1. NbCoSn [F-43m]: r2SCAN LTC in the direction of easiest heat flow at 300 K from the phonon Boltzmann equation at the r2SCAN level 22.63 W m⁻¹ K⁻¹
2. tetragonal Cu2 O4 Zn1 [I4₁/amd]: r2SCAN LTC in the direction of easiest heat flow at 300 K from the phonon Boltzmann equation at the r2SCAN level 32.48 W m⁻¹ K⁻¹
3. beta-GaO(OH): r2SCAN+rVV10 LTC in the direction of easiest heat flow at 300 K from the phonon Boltzmann equation at the r2SCAN level 19.03 W m⁻¹ K⁻¹
4. LiNbO3-type MgTiO₃ [R3c]: r2SCAN LTC in the direction of easiest heat flow at 300 K from the phonon Boltzmann equation at the r2SCAN level 12.60 W m⁻¹ K⁻¹
5. orthorhombic Pb1 Te4 Y2 [Pnma], temperature: 300: r2SCAN LTC in the direction of easiest heat flow at 300 K from the phonon Boltzmann equation at the r2SCAN level 1.07 W m⁻¹ K⁻¹, isotopically pure average lattice thermal conductivity at 300 K (r2SCAN, BTE) 0.79 W m⁻¹ K⁻¹, Γ_4ph/Γ_total of heat-carrying phonons at 300 K (r2SCAN, BTE) 11.2 %, thermal-conductivity-weighted median phonon mean free path at 300 K from r2SCAN BTE calculations 30.5 nm, lattice thermal conductivity along the a axis at 300 K from the Boltzmann transport equation with r2SCAN 0.72 W m⁻¹ K⁻¹, b-axis κl at T = 300 K obtained by solving the BTE with the r²SCAN functional 1.07 W m⁻¹ K⁻¹
6. tetragonal O4 Sn1 Sr2 [P4₂/ncm]: r2SCAN LTC in the direction of easiest heat flow at 300 K from the phonon Boltzmann equation at the r2SCAN level 2.74 W m⁻¹ K⁻¹
7. monoclinic S2 Sn1 [P2₁/c]: r2SCAN+rVV10 LTC in the direction of easiest heat flow at 300 K from the phonon Boltzmann equation at the r2SCAN level 1.12 W m⁻¹ K⁻¹
8. Te-I: r2SCAN+rVV10 LTC in the direction of easiest heat flow at 300 K from the phonon Boltzmann equation at the r2SCAN level 2.50 W m⁻¹ K⁻¹